{"formula": "MeSH adsorbed on hydroxylated α-Al2O3(0001), with 15.3 bridging OH per nm²", "case": "molecular adsorption, coverage 0.73 nm⁻²", "xc": "r2SCAN+rVV10", "surface distortion energy [eV]": 0.03, "E_def(adsorbate) [eV]": 0.01, "interaction term of the adsorption energy, with adsorbate and surface in their deformed geometries [eV]": -0.53, "nonlocal dispersion contribution to the adsorption energy [eV]": -0.19, "ΔZPVE upon adsorption [eV]": 0.04, "maximum harmonic frequency of the adsorbate [1/cm]": 3138}
{"formula": "O3/hydroxylated m-HfO2(001), bridging OH density 7.6 nm⁻²", "case": "molecular adsorption, coverage 0.95 nm⁻²", "xc": "r2SCAN+rVV10", "surface distortion energy [eV]": 0.15, "E_def(adsorbate) [eV]": 0.14, "interaction term of the adsorption energy, with adsorbate and surface in their deformed geometries [eV]": -1.01, "nonlocal dispersion contribution to the adsorption energy [eV]": -0.18, "ΔZPVE upon adsorption [eV]": 0.02, "maximum harmonic frequency of the adsorbate [1/cm]": 1193}
{"formula": "methanol adsorbed on clean AlN(10-10)", "case": "molecular adsorption, coverage 1.08 nm⁻²", "xc": "r2SCAN+rVV10", "remark": "at best metastable, as a reacted form is lower in r2SCAN+rVV10", "surface distortion energy [eV]": 0.11, "E_def(adsorbate) [eV]": 0.07, "interaction term of the adsorption energy, with adsorbate and surface in their deformed geometries [eV]": -1.81, "nonlocal dispersion contribution to the adsorption energy [eV]": -0.18, "ΔZPVE upon adsorption [eV]": 0.07, "maximum harmonic frequency of the adsorbate [1/cm]": 3627}
{"formula": "hexafluorobutadiene adsorbed on hydroxylated hexagonal La2O3(0001), with 10.0 OH per nm²", "case": "molecular adsorption, coverage 0.83 nm⁻²", "xc": "r2SCAN+rVV10", "remark": "one of several forms of this termination; the surface is metastable, as it has a lower form; a bond of the surface opens", "surface distortion energy [eV]": 2.82, "E_def(adsorbate) [eV]": 4.33, "interaction term of the adsorption energy, with adsorbate and surface in their deformed geometries [eV]": -8.87, "nonlocal dispersion contribution to the adsorption energy [eV]": -0.45}
{"formula": "WCl6 adsorbed at the bare (110) facet of NiAl", "case": "molecular adsorption, coverage 1.08 nm⁻²", "xc": "r2SCAN+rVV10", "remark": "partly dissociated, with a bond stretched by over 18%; at best metastable, as a reacted form is lower in r2SCAN+rVV10", "surface distortion energy [eV]": 0.43, "E_def(adsorbate) [eV]": 5.12, "interaction term of the adsorption energy, with adsorbate and surface in their deformed geometries [eV]": -8.09, "nonlocal dispersion contribution to the adsorption energy [eV]": -0.82}
{"formula": "AlHMe2 adsorbed on α-quartz SiO2(0001) with 9.7 geminal silanols per nm²", "case": "molecular adsorption, coverage 0.70 nm⁻²", "xc": "r2SCAN+rVV10", "surface distortion energy [eV]": 0.43, "E_def(adsorbate) [eV]": 0.29, "interaction term of the adsorption energy, with adsorbate and surface in their deformed geometries [eV]": -1.95, "nonlocal dispersion contribution to the adsorption energy [eV]": -0.24}
{"formula": "NH3 adsorbed on fluorinated MgO(111), with 13.1 bridging F per nm²", "case": "coverage 1.09 per nm², intact", "xc": "r2SCAN+rVV10", "surface distortion energy [eV]": 0.10, "E_def(adsorbate) [eV]": 0.00, "interaction term of the adsorption energy, with adsorbate and surface in their deformed geometries [eV]": -0.25, "nonlocal dispersion contribution to the adsorption energy [eV]": -0.09, "ΔZPVE upon adsorption [eV]": 0.05, "maximum harmonic frequency of the adsorbate [1/cm]": 3587}
{"formula": "Pt(MeCp)Me3 adsorbed on hydroxylated rutile SnO2(110), with 4.7 terminal OH and 4.7 bridging OH per nm²", "case": "molecular adsorption, coverage 0.78 nm⁻²", "xc": "r2SCAN+rVV10", "remark": "the gap nearly closes, so it's sensitive to the cell and method", "surface distortion energy [eV]": 0.02, "E_def(adsorbate) [eV]": 0.01, "interaction term of the adsorption energy, with adsorbate and surface in their deformed geometries [eV]": -0.72, "nonlocal dispersion contribution to the adsorption energy [eV]": -0.52}
{"formula": "acetic acid adsorbed on bare rutile TiO2(110)", "case": "coverage 0.87 per nm², intact", "xc": "r2SCAN+rVV10", "remark": "at best metastable, as a reacted form is lower in r2SCAN+rVV10", "surface distortion energy [eV]": 0.50, "E_def(adsorbate) [eV]": 0.33, "interaction term of the adsorption energy, with adsorbate and surface in their deformed geometries [eV]": -2.39, "nonlocal dispersion contribution to the adsorption energy [eV]": -0.27}
{"formula": "iPrOH adsorbed on bare Cu2O(111)", "case": "molecular adsorption, coverage 0.81 nm⁻²", "xc": "r2SCAN+rVV10", "surface distortion energy [eV]": 0.43, "E_def(adsorbate) [eV]": 0.06, "interaction term of the adsorption energy, with adsorbate and surface in their deformed geometries [eV]": -1.90, "nonlocal dispersion contribution to the adsorption energy [eV]": -0.32}
{"formula": "MeNH2 adsorbed on Ru(0001), with a quarter layer of O in hcp hollows (2×2)", "case": "molecular adsorption, coverage 0.99 nm⁻²", "xc": "r2SCAN+rVV10", "surface distortion energy [eV]": 0.06, "E_def(adsorbate) [eV]": 0.03, "interaction term of the adsorption energy, with adsorbate and surface in their deformed geometries [eV]": -1.87, "nonlocal dispersion contribution to the adsorption energy [eV]": -0.31}
{"formula": "SiMe2(NMe2)2 adsorbed on fluorinated β-Ga2O3(010), with 2.9 terminal F and 8.7 bridging F per nm²", "case": "molecular adsorption, coverage 0.73 nm⁻²", "xc": "r2SCAN+rVV10", "remark": "the surface is metastable, as it has a lower form", "surface distortion energy [eV]": 1.52, "E_def(adsorbate) [eV]": 1.63, "interaction term of the adsorption energy, with adsorbate and surface in their deformed geometries [eV]": -5.62, "nonlocal dispersion contribution to the adsorption energy [eV]": -0.79}